DFT results

Compound, Space group, Functional, Surface energy [J/m²]
(011) HfFeAl surface, Cmcm, DFT (r2SCAN), 2.3
(111) P4Se5 surface, Pna2_1, r2SCAN+D4, 0.2